Calculated properties

Task: estimate the ωB97X-D3(BJ) result for the reactant complex of the gas-phase ligand exchange Sb(N(CH3)2)3 + AlCl3 → Sb(N(CH3)2)2Cl + Al(N(CH3)2)Cl2 (singlet state).
Answer: r(Al–N) for the bond made in the reaction 1.95 Å and aluminum-nitrogen bond order from Mayer analysis for the bond that the reaction forms 0.65

Q: What does DD-PBE0 on HSE06 geometries give for a pair made of the O vacancy and Ti incorporated on the Zr sublattice (VO–TiZr) in monoclinic zirconium(IV) oxide (P2_1/c) (charge 0, spin 1, on the O site with 3 Zr at a mean 2.09 Å, about C1 symmetry, nucleus: Ti with 6 O at 2.04 to 2.28 Å, part of the defect and with the most spin) (remark: not checked against measurements; the sign means little, as η is near 1)?
A: The CQ(⁴⁷Ti) is 38.1 MHz.